Within DFT-HSE06, a boron substitutional on silicon neighboring a germanium substitutional on silicon in low quartz (SiO2) (charge +1, spin 1, about C1 symmetry, nucleus: O with 2 Si at 1.59 to 1.63 Å, 2.6 Å from the atom with the most spin) (remark: HSE06, which gave the structure, may spread the hole too far) is found to have a Fermi contact hyperfine coupling a_iso of ¹⁷O of -2.31 MHz, an anisotropic ¹⁷O hyperfine coupling constant b (A∥ = a + 2b) of -4.64 MHz, a quadrupolar coupling constant χ of oxygen-17 of -5.51 MHz, a η_Q of 0.36, a ∫(ρ↑ − ρ↓) dV over the atom's Voronoi cell of 0.050 electrons and a spin-up minus spin-down s occupation in the atom's PAW sphere of 0.001 electrons.
Within DFT-HSE06, a phosphorus substitutional on oxygen in B1 MgO (charge +2, spin 1/2, about C2 symmetry, nucleus: O with 6 Mg at 2.09 to 2.20 Å, 2.81 Å from the atom with the most spin, mean of 2 alike) (remark: this charge is never the stable one) is found to have a Fermi contact hyperfine coupling a_iso of ¹⁷O of -15.8 MHz, an anisotropic ¹⁷O hyperfine coupling constant b (A∥ = a + 2b) of -8.54 MHz, a quadrupolar coupling constant χ of oxygen-17 of 1.03 MHz, a η_Q of 0.71, a ∫(ρ↑ − ρ↓) dV over the atom's Voronoi cell of 0.051 electrons and a spin-up minus spin-down s occupation in the atom's PAW sphere of 0.002 electrons.